Q: What does LAK on r2SCAN geometries give for an O atom (bonded to 1 In, 1 Ga and 1 Zn at 1.82 to 2.11 Å) in a-InGaZnO4 cooled at a rate of 270 × 10¹² K/s (non-defective cell, melt-quench realization 8) (remark: such values missed their lab check; a learned potential made the glass; the sign means little, as η is near 1)?
A: The C_Q(¹⁷O) is 2.18 MHz.